First-principles data

At the r2SCAN+rVV10 level, a-AgGeSbSe (atomic ratio Ag:Ge:Sb:Se = 7:7:25:61) (remark: a learned potential made the glass) shows a ρ of 5.20 g/cm³.
At the r2SCAN+rVV10 level, a-Al$_{34.1}$Nb$_{4.2}$O$_{61.7}$ (remark: a learned potential made the glass) shows an average Z*(Al) of 2.86 e, an average Z*(Nb) of 5.05 e and an average Z*(O) of -1.92 e.
At the hybrid DFT (HSE06) level, an Al atom occupying a Si site (Al$_\text{Si}$) in a-HfSiO$_4$ (remark: this method missed its lab check; a learned potential made the glass; only 2 of 6 sites gave a value) shows a σ of the vertical level E − E$_V$ over sites, q = -1 → 0 of 0.07 eV.
According to r2SCAN+rVV10, amorphous Ta74Al16Zr10 oxide (remark: a learned potential made the glass; this method failed its lab check; its conductivities tend to be low) has an Allen–Feldman κ at 600 K of 0.828 W/(m K).